{"formula": "3C-SiC", "sg": "F-43m", "case": "interstitial Mn, charge +2, 5 unpaired electrons, no free-carrier scattering, 1e20 defects/cm³, 300 K, relaxation-time approximation", "xc": "HSE06 (partly with r²SCAN force constants) + T-matrix and Boltzmann transport", "remark": "the same calculation in r2SCAN missed its lab check on dopants that give free carriers; the defect's scattering is probably a little low; leaves out scattering by the defect's spin or reorientation; may not be converged in the phonon mesh", "frequency at which the cumulative κL reaches 50% of its total [THz]": 2.1, "phonon MFP Λ at κ_cum/κL = 50% [nm]": 2300}
{"formula": "zinc-blende GaAs", "sg": "F-43m", "case": "Ir on Ga's site, charge +1, 1 unpaired electron, no free-carrier scattering, 1e20 defects/cm³, 300 K, relaxation-time approximation", "xc": "PBEsol (partly with r²SCAN force constants) + T-matrix and Boltzmann transport", "remark": "the same calculation in r2SCAN missed its lab check on dopants that give free carriers; the defect's scattering is probably a little low; leaves out scattering by the defect's spin or reorientation; rough, as its electronic state depends on the k-points", "frequency at which the cumulative κL reaches 50% of its total [THz]": 1.9, "phonon MFP Λ at κ_cum/κL = 50% [nm]": 64}